Relaxed structures from a DFT study of Sr on La's site next to interstitial H in La2O3 (P-3m1)

They can include metastable forms, forms that only their symmetry keeps from distorting, and reference structures, such as a clean host or a free molecule. Many lattices were held, and may come from another functional. Learned potentials proposed many of the starting structures, and made any amorphous part.

A supercell with the defect (1 H, 47 La, 72 O and 1 Sr atoms, charge -1, net moment 1 μB), relaxed in HSE06:
121
Lattice="0 13.6321 0 11.8057 -6.816 0 0 -6.816 -12.254" pbc="T T T"
O 3.954 -6.819 -12.251
O 7.875 -6.793 -12.253
O 0 0.014 -12.251
O 9.836 -10.104 -12.201
O 1.984 -3.402 -12.232
O 9.844 -3.433 -12.235
O 7.772 -0.054 -12.203
O 3.917 -0.007 -12.247
O 1.975 3.39 -12.25
O 5.892 3.42 -12.236
O 0.105 6.75 -12.202
La 0.009 -4.535 -10.756
La 9.841 -1.135 -10.757
La 7.867 2.282 -10.757
La 5.891 -7.956 -10.735
La 9.841 -7.968 -10.736
La 7.881 -4.553 -10.731
La 11.799 -4.553 -10.732
La 3.943 -4.541 -10.738
La 1.984 -1.14 -10.733
La 5.927 -1.126 -10.742
La 3.928 2.274 -10.735
La 1.944 5.687 -10.742
O 7.858 -9.08 -10.073
O 1.976 -5.668 -10.077
O 5.91 -5.682 -10.074
O 9.838 -5.683 -10.058
O 0.017 -2.269 -10.071
O 3.947 -2.276 -10.077
O 7.886 -2.287 -10.075
O 11.793 -2.29 -10.071
O 1.965 1.132 -10.071
O 5.897 1.15 -10.078
O 9.841 1.145 -10.128
O 3.926 4.539 -10.079
O 5.884 -7.959 -8.301
O 9.844 -7.957 -8.282
O 11.802 -4.555 -8.279
O 0 -4.543 -8.315
O 3.942 -4.547 -8.295
O 7.877 -4.55 -8.281
O 1.985 -1.142 -8.295
O 5.92 -1.129 -8.296
O 9.84 -1.113 -8.325
O 3.931 2.27 -8.291
O 7.874 2.274 -8.322
O 1.953 5.686 -8.295
La 5.909 1.142 -7.652
La 9.836 1.15 -7.664
La 1.97 7.957 -7.651
La 5.909 -5.691 -7.639
La 9.835 -5.686 -7.625
La 0.011 -2.271 -7.642
La 3.955 -2.275 -7.646
La 7.891 -2.271 -7.645
La 11.788 -2.279 -7.641
La 1.965 1.128 -7.637
La 3.916 4.544 -7.65
La 7.865 4.552 -7.64
O 7.823 -6.853 -6.171
O 9.842 -3.338 -6.176
O 1.977 -3.422 -6.135
O 5.895 -3.4 -6.128
O 0.049 -0.031 -6.141
O 3.955 -0.01 -6.128
O 7.884 0.024 -6.138
O 11.796 0.018 -6.122
O 1.972 3.419 -6.133
O 5.905 3.397 -6.13
O 9.832 3.384 -6.138
O 3.922 6.81 -6.132
La 9.848 -7.951 -4.589
La 3.932 -4.546 -4.614
La 7.854 -4.53 -4.594
La 1.968 -1.138 -4.617
La 5.901 -1.132 -4.615
La 9.841 -1.122 -4.623
La 0.008 2.267 -4.587
La 3.951 2.274 -4.616
La 7.876 2.274 -4.614
La 1.967 5.677 -4.614
La 5.9 5.676 -4.623
La 0 9.071 -4.617
O 9.816 -5.664 -4.096
O 3.945 -2.279 -3.962
O 7.875 -2.254 -3.976
O 11.802 -2.261 -3.973
O 2.003 1.139 -3.979
O 5.908 1.136 -3.956
O 9.838 1.145 -3.952
O 3.93 4.54 -3.962
O 7.86 4.545 -3.973
O 1.971 7.947 -3.956
O 5.894 7.941 -3.976
O 0.013 11.328 -3.98
H 11.759 -6.793 -3.074
O 7.809 -4.506 -2.188
O 2 -1.156 -2.182
O 5.908 -1.135 -2.174
O 9.84 -1.123 -2.187
O 0.059 2.322 -2.181
O 3.937 2.27 -2.171
O 7.87 2.276 -2.174
O 9.825 5.606 -2.182
O 1.967 5.679 -2.173
O 5.892 5.675 -2.187
O 0.004 9.087 -2.172
O 3.939 9.083 -2.173
Sr 9.837 -5.678 -1.519
La 3.952 -2.281 -1.516
La 7.885 -2.275 -1.526
La 11.795 -2.268 -1.522
La 1.956 1.125 -1.528
La 5.906 1.136 -1.513
La 9.838 1.145 -1.516
La 3.931 4.54 -1.519
La 7.864 4.551 -1.523
La 5.917 7.946 -1.525
La 1.968 7.953 -1.513
La 0.002 11.374 -1.529
O 5.896 3.398 -0.001
